DFT results

Within r2SCAN + spin-orbit coupling, HfTa3Fe8 [R3m] is found to have a MAE density of -2.25 MJ/m³ and a magnetic anisotropy ΔE of -0.29 meV per magnetic atom.
RhPt2Ga8 [No. 12] was studied in r2SCAN, where its zz component of the Pt electric-field-gradient tensor in its principal axis system equals 11.3 ×10²¹ V/m² and its EFG asymmetry (Pt) equals 0.88.
Within r2SCAN, the 197Au nuclear gamma resonance (NGR) spectrum of Sc3AuAl3Ge2 [No. 189] is found to have a quadrupole splitting (QS) at the Au site of -0.81 mm/s, a zz component of the Au electric-field-gradient tensor in its principal axis system of -7.62 ×10²¹ V/m² and an EFG asymmetry (Au) of 0.00.
Within r2SCAN + spin-orbit coupling, Sc4CoRh2 [No. 166] is found to have a MAE density of 0.11 MJ/m³ and a magnetic anisotropy ΔE of 0.088 meV per magnetic atom.